alpha-alumina in R$\bar{3}$c, C$_{Al}$-C$_{O}$ pair, in its lowest form at each charge; DD-r²SCAN (remark: not checked against measurements); relaxation volume in charge state -1 with the Fermi level at the valence band maximum 3.3 Å³; relaxation volume ΔV$_{rel}$ of the -1 charge state, Fermi energy at the conduction band edge -4.8 Å³; biaxial strain coefficient of the formation energy ((001) plane, tensile strain positive) in charge state -1, Fermi energy at the valence-band maximum -46 meV/%; dE_f/dε for uniaxial stress ∥ [100] (ε > 0 in tension, q = -1, E$_{F}$ = E$_{VBM}$, min. over orientations) -27 meV/%; maximum strain derivative of the defect formation energy over orientations, uniaxial tension along [100], charge state -1, Fermi level at the VBM -11 meV/%
m-hafnium oxide, Ca$_{Hf}$-S$_{O}$ pair, in its lowest form at each charge; r2SCAN meta-GGA (remark: not checked against measurements); relaxation volume in charge state +2 with the Fermi level at the valence band maximum 16.1 Å³; relaxation volume ΔV$_{rel}$ of the +2 charge state, Fermi energy at the conduction band edge 17.9 Å³; biaxial strain coefficient of the formation energy ((001) plane, tensile strain positive) in charge state +2, Fermi energy at the valence-band maximum -346 meV/%; strain sensitivity of the charged-state formation energy at the VBM, q = +2, uniaxial tensile stress along [100], signed per unit tensile strain -120 meV/%
C in Fd-3m, S on C's site next to interstitial H, in its lowest form at each charge; DD-r²SCAN; relaxation volume ΔV$_{rel}$ of the 0 charge state 10.4 Å³; lowest (most negative or least positive) strain derivative of the formation energy among defect orientations, (001) biaxial tension, q = 0 -640 meV/%; largest (most positive or least negative) strain derivative of the formation energy among defect orientations, (001) biaxial tension, q = 0 -499 meV/%; rate of change of the formation energy with uniaxial-stress tensile strain along [110], q = 0, lowest value over orientations -477 meV/%; highest slope of formation energy vs. tensile strain among defect orientations, uniaxial stress along [110], charge 0 -157 meV/%